surface reaction CNH_ads → NH_ads + C_ads at the Al/Rh-terminated (110) surface of RhAl by harmonic transition-state theory on rev-vdW-DF2 (remark: this method missed its lab check on barriers) => log10 of the forward rate coefficient in s⁻¹ at 200 °C -8.9, log10 of the forward rate coefficient in s⁻¹ at 300 °C -5.5, log10 of the forward rate coefficient in s⁻¹ at 400 °C -3.1, log10(k_rev/s⁻¹) at 300 °C, per site at unit coverages 2.8
CH3CHCH(a) → CH3CCH(a) + H(a) step on the C49-TiSi2(021) slab terminated by Si (bulk cell with a < c < b) by harmonic transition-state theory on optB88-vdW//rev-vdW-DF2 (remark: the same calculation in rev-vdW-DF2 missed its lab check on barriers) => log10 of the forward rate coefficient in s⁻¹ at 200 °C 3.0, log10 of the forward rate coefficient in s⁻¹ at 300 °C 4.6, log10 of the forward rate coefficient in s⁻¹ at 400 °C 5.8, log10(k_rev/s⁻¹) at 300 °C, per site at unit coverages 6.7
the reaction Ru(cymene)(chd)* → Ru(cyclo[C(C(CH3)2)CHCHC(CH3)CHCH])(chd)* + H* on Ru(0001) precovered with 0.6 cymene per nm², 1.59 nm² cell, chd: 1,3-cyclohexadiene, cymene: p-cymene by harmonic transition-state theory on RPBE//rev-vdW-DF2 (remark: may be too fast, as any rise to the separated fragments isn't counted; the reactant is unbound in this method, so this means little) => log10 of the forward rate coefficient in s⁻¹ at 200 °C 9.4, log10 of the forward rate coefficient in s⁻¹ at 300 °C 10.0, log10 of the forward rate coefficient in s⁻¹ at 400 °C 10.5
acac* + O* → CH3C(O)CHC(CH2)O* + OH* on the Pt(111) surface, acac: acetylacetonate by harmonic transition-state theory on RPBE//rev-vdW-DF2 (remark: the barrier may be too low, as DFT didn't follow the whole path) => log10 of the forward rate constant in s⁻¹ at 200 °C, per site at unit coverages 4.4, log10 of the forward rate constant in s⁻¹ at 300 °C, per site at unit coverages 5.9, log10 of the forward rate constant in s⁻¹ at 400 °C, per site at unit coverages 7.0, log10(k_rev/s⁻¹) at 300 °C, per site at unit coverages 3.8